* trigonal ordered ZnS0.25Se0.75 [P3m1, trigonal], neutral vacant Se site (Va_Se) (site 2 of 3), simulation box of 32 atoms: HSE06 calculated largest eigenvalue gap in the neighborhood of the Fermi level 2.055 eV, calculated HOMO-LUMO energy gap ΔEHL 2.055 eV
* monoclinic Ba3LaO4 [C2/m, monoclinic], (010) surface, d_slab = 9.4 Å: LDA electron work function 2.53 eV